DFT results

1. beta-Si₃N₄, defect pair of a vacant N site and Mg substituting for Si, charge -2, spin 1/2, on the N site with 3 Si at a mean 1.73 Å, about Cs symmetry, nucleus: N with 2 Si at 1.66 Å and 1 Mg at 2.00 Å, 3.05 Å from the atom with the most spin: r2SCAN on HSE06 geometries integrated spin magnetization in the atom's Voronoi volume 0.018 electrons
2. monoclinic Ga₂O₃, defect pair of a vacant Ga site and Ti substituting for Ga, charge 0, spin 1, on the Ga site with 4 O at a mean 1.84 Å and the Ga site with 4 O at a mean 1.84 Å, about C2h symmetry, nucleus: Ti with 6 O at 1.96 to 1.97 Å, part of the defect, 3.71 Å from the atom with the most spin: r2SCAN on HSE06 geometries integrated spin magnetization in the atom's Voronoi volume -0.001 electrons
3. c-Si, defect pair of a substitutional B impurity and a substitutional Au impurity, charge 0, spin 1, about C1 symmetry, nucleus: Si with 4 Si at 2.35 to 2.36 Å, 6.81 Å from the atom with the most spin: r2SCAN on HSE06 geometries (remark: the ground state is unsure) integrated spin magnetization in the atom's Voronoi volume 0.031 electrons
4. 4H-SiC, defect pair of a F interstitial and O substituting for C, 4H polytype, charge 0, spin 1/2, on the quasi-cubic site of C, about Cs symmetry, nucleus: Si with 3 C at 1.84 to 1.85 Å and 1 F at 1.98 Å, with the most spin: PBEsol on HSE06 geometries integrated spin magnetization in the atom's Voronoi volume 0.249 electrons
5. m-HfO₂, defect pair of a vacant O site and Ti substituting for Hf, charge -2, spin 1, on the O site with 4 Hf at a mean 2.20 Å, about C1 symmetry, nucleus: O with 2 Hf at 1.98 to 2.04 Å and 1 Ti at 2.17 Å, 2.17 Å from the atom with the most spin: r2SCAN on HSE06 geometries integrated spin magnetization in the atom's Voronoi volume 0.033 electrons
6. alpha-quartz GeO2 in P3121, vacancy of Ge, charge -1, spin 1/2, about C1 symmetry, nucleus: Ge with 4 O at 1.73 to 1.74 Å, 4.42 Å from the atom with the most spin: r2SCAN on HSE06 geometries (remark: this charge is never the stable one) integrated spin magnetization in the atom's Voronoi volume -0.001 electrons
7. Si2N2O in Cmc21, Cu on Si's site, charge -1, spin 1, about C1 symmetry, nucleus: Si with 1 O at 1.64 Å and 3 N at 1.69 to 1.74 Å, 3.08 Å from the atom with the most spin: hybrid DFT (HSE06) integrated spin magnetization in the atom's Voronoi volume 0.010 electrons, integrated s spin density inside the atomic PAW sphere 0.001 electrons, spin-up minus spin-down p occupation in the atom's PAW sphere 0.002 electrons, atomic d spin population ρ_d (PAW sphere) 0.004 electrons
8. low quartz (SiO₂), defect pair of a F interstitial and a F interstitial, charge -1, spin 1/2, about C1 symmetry, nucleus: Si with 2 F at 1.66 to 1.70 Å and 4 O at 1.68 to 1.85 Å, 1.85 Å from the atom with the most spin: r2SCAN on HSE06 geometries (remark: this charge is never the stable one; HSE06, which gave the structure, may spread the hole too far) integrated spin magnetization in the atom's Voronoi volume -0.011 electrons
9. InGaZnO4 in P2/m, Fe on Ga's site, Ga and Zn ordered in rows, charge +1, spin 2, about Cs symmetry, nucleus: Ga with 5 O at 1.87 to 2.15 Å, 3.32 Å from the atom with the most spin, mean of 2 alike: hybrid DFT (HSE06) integrated spin magnetization in the atom's Voronoi volume 0.005 electrons, integrated s spin density inside the atomic PAW sphere 0.002 electrons, spin-up minus spin-down p occupation in the atom's PAW sphere 0.003 electrons, atomic d spin population ρ_d (PAW sphere) 0.002 electrons
10. zircon (ZrSiO₄), vacant O site, charge -1, spin 1/2, about Cs symmetry, nucleus: Si with 3 O at 1.68 to 1.69 Å, 3.25 Å from the atom with the most spin: PBEsol on HSE06 geometries integrated spin magnetization in the atom's Voronoi volume 0.044 electrons
11. wurtzite GaN in No. 186, defect pair of a vacant N site and Fe substituting for Ga, charge 0, spin 2, about Cs symmetry, nucleus: Fe with 3 N at 1.99 to 2.03 Å, part of the defect and with the most spin: DD-PBE0 on HSE06 geometries integrated spin magnetization in the atom's Voronoi volume 3.634 electrons
12. cubic diamond (C), defect pair of the vacancy and a substitutional N impurity, charge -2, spin 1/2, about Cs symmetry, nucleus: C with 4 C at 1.48 to 1.55 Å, 1.48 Å from the atom with the most spin, mean of 2 alike: r2SCAN on HSE06 geometries integrated spin magnetization in the atom's Voronoi volume -0.006 electrons